Simulation summary

Calculations on H_i–Sr_Hf in HfZrO4 (hafnium zirconate) (Pc) (polar orthorhombic phase, Hf and Zr in alternate (001) planes, charge -3, C1 symmetry, local vibrational mode: the 2nd highest of 3) with DFT-r2SCAN yield a deuterium isotopic shift Δν in the harmonic approximation (D substituted for the defect H) of -341.0 cm-1 and a harmonic isotopic frequency ratio ω_H/ωD (D substituted for the H atom of the defect) of 1.376. With CCSD(T)//ωB97X-D3(BJ), we obtain for the dissociation of CHFI into CFI and H in the gas phase (remark: not checked against measurements) a 0 K bond dissociation energy of 3.30 eV. With rev-vdW-DF2, we obtain for the band of the Sb-H stretch of SbH2 bonded to Si (the higher in wavenumber of 2 such; one mode per cell) at the reacting site after the step SbH3(g) → SbH2* + H* (at the two atoms of one dimer (bare Si and bare Si)) on Si(001)-2×1 surface without adsorbates (in-plane cell area of 2.4 nm²) (remark: the product may have lower forms) a d_avg of the bonds involved in the stretching mode of 1.745 Å. Calculations on the reaction O-H* + Ru(EtCp)2 → O-Ru(EtCp)* + EtCpH (first ligand exchange) on hydroxylated HfO2 (monoclinic) (-111), 2.3 terminal + 2.3 bridging OH/nm^2 (A = 1.31 nm² per surface cell) with r2SCAN+rVV10 (remark: not checked against measurements; the reference surface relaxed to a lower form) yield an adsorption energy before reaction (negative if bound) of -1.08 eV, a ΔE_rxn from the separated reactants to the separated products of 1.91 eV, a reaction energy for the lowest-energy site found, between separated reactants and separated products of 0.59 eV, a pre-desorption reaction energy, from separated reactants to adsorbed products of 0.51 eV and an energy needed to release the adsorbed product into the gas phase of 1.41 eV. Calculations on the reaction [C6H5N]H* + Ru(EtCp)2 → [C6H5N]Ru(EtCp)* + EtCpH (Ru(EtCp)2 = bis(ethylcyclopentadienyl)ruthenium) at a full inhibitor layer of aniline (bound by aniline + OH* → C6H6N* + H2O; 2.3 per nm²), less one molecule per cell, on hydroxylated monoclinic ZrO2(-111), with 4.5 bridging OH per nm² (1.33 nm² cell) with ωB97M-V//r2SCAN+rVV10 (remark: not checked against measurements) yield a TS energy relative to separated reactants of 2.15 eV, an Ea from the adsorbed state of 3.53 eV, an energy change of reaction from isolated reactants to adsorbed products of 1.40 eV and a ΔE_rxn (separated reactants → separated products) of 1.09 eV. With r2SCAN-D4//ωB97X-D3(BJ), we obtain for the gas-phase dissociation Mo(NtBu)(OH) → Mo(NtBu) + OH (remark: not checked against measurements; a ground state's spin is unsure) a 0 K bond dissociation energy of 5.40 eV. With rev-vdW-DF2, we obtain for the reaction Mo(Cp)* → Mo(cyclo[CCHCHCHCH])* + H* on Mo/N-terminated β-Mo2N(001) (remark: this method missed its lab check) an ETS − EIS, with the adsorbed reactant as initial state of 0.64 eV. With HSE06+rVV10 on r2SCAN+rVV10 geometries, we obtain for lone V atom on a substrate-free pristine 1T-PtS2 single layer (remark: not checked against measurements) a penetration barrier through the sheet from the landing site of 2.13 eV.